First-principles data

According to DFT (PBE), orthorhombic ZrHf₂Si₂Ge (Cmmm) (pressurized to 15 GPa) has a density of states within about 0.2 eV of the Fermi level of 0.408 states/eV per atom.

According to BLYP, a sheet of Fe₂STe has a density of states within about 0.2 eV of the Fermi level of 0.784 states/eV per atom.

According to r2SCAN+rVV10, hexagonal Ti₂SiPb (P-6m2) (ε_biax = -1.5% in the (0001) plane) has a density of states within about 0.2 eV of the Fermi level of 0.665 states/eV per atom.

According to WC, Co3Ag (Imm2) has a density of states within about 0.2 eV of the Fermi level of 0.872 states/eV per atom, a spin polarisation near the Fermi level of -61.76 % and a largest spin moment on one atom of 1.710 μB.

At the DFT (r2SCAN) level, orthorhombic NbOSe (Cmmm) shows a density of states within about 0.2 eV of the Fermi level of 0.484 states/eV per atom.

At the revPBE level, orthorhombic PbZnSeTe (Fmmm) (pressurized to 2 GPa) shows a density of states within about 0.2 eV of the Fermi level of 0.513 states/eV per atom.

At the AM05 level, orthorhombic magnesium hafnium hydride MgHfH₃ (Cmcm) (remark: doubtful: the k-mesh, or the interpolation on it, may be too coarse) shows a density of states within about 0.2 eV of the Fermi level of 0.238 states/eV per atom.

According to DFT (PBEsol), trigonal MnFe₂ intermetallic (P-3m1) (ε_biax = -1.5% in the (0001) plane) has a density of states within about 0.2 eV of the Fermi level of 1.526 states/eV per atom and a mean Fermi velocity of 3.113 10⁵ m/s.

At the rev-vdW-DF2 level, trigonal zirconium molybdenum nitride ZrMo₃N₄ (P-3m1) (pressurized to 9 GPa) shows a density of states within about 0.2 eV of the Fermi level of 0.378 states/eV per atom.

At the DFT (PBEsol) level, CuSnO3 (R-3) shows a density of states within about 0.2 eV of the Fermi level of 0.540 states/eV per atom, a spin polarisation near the Fermi level of -99.61 % and a largest spin moment on one atom of 0.614 μB.

According to DFT-LDA, monoclinic Cd₂Si₂S₃Te₃ (C2/m) (remark: doubtful) has a density of states within about 0.2 eV of the Fermi level of 0.325 states/eV per atom.

According to LAK, CoB (P63/mmc) has a density of states within about 0.2 eV of the Fermi level of 0.204 states/eV per atom and a mean Fermi velocity of 4.678 10⁵ m/s.